| formula | space group | functional | remark | energy of mixing from LiAuF4 and NaAuF4 in the C2/m structure [meV/atom] |
|---|---|---|---|---|
| NaLiAu₂F₈ | C2/m | SevenNet-l3i5 (machine-learned potential) | doubtful: the cell and its end members may not have kept one structure | 4.915 |